Calculated properties

ordered Sr0.5Ca0.5PtAl3 in Amm2 by DFT (PBEsol) → formation energy per atom -0.66 eV atom⁻¹